Calculated properties

[PBE+D3(BJ)] ordered Ge0.5Si0.5O2(010) (space group Pmn2_1), d_slab = 8.7 Å: ionization potential = 8.35 eV
[LDA] BiSb3SeSTe4, atomically thin sheet (remark: doubtful: it includes the strain energy of another functional's geometry): energy of mixing from BiSb3Se2Te4 and BiSb3S2Te4 as such sheets = 1.686 meV/atom
[PBEsol] zinc-blende HfC (space group F-43m), neutral C vacancy, 32-atom cell, C-rich: formation energy = 1.01 eV
[PBE+D3(BJ)] 1T-PtSe2 (space group P-3m1), sheet, 5 layers: density of states within about 0.2 eV of the Fermi level = 0.209 states/eV per atom
[PBEsol] HfZrTiN3 (space group P3m1), neutral vacancy on the N sublattice (V(N)) (next to 3 Hf and 3 Ti), supercell size: 24 atoms: density of states within about 0.4 eV of the Fermi level = 0.383 states/eV per atom
[rev-vdW-DF2] ZrTa2C3(010) (space group Pmmn), d_slab = 4.6 Å: density of states within about 0.2 eV of the Fermi level = 0.362 states/eV per atom
[PBEsol] Mg2SnGeN4 (space group Pc): lattice constant a = 5.332 Å, lattice constant b = 6.776 Å, lattice constant c = 5.691 Å, density = 4.780 g/cm³, mean distance to the nearest neighbour = 1.967 Å, β of the conventional cell = 90.02 °
[HSE06@PBE] KNaSe(110) (space group F-43m), d_slab = 12.9 Å: electron affinity = 1.96 eV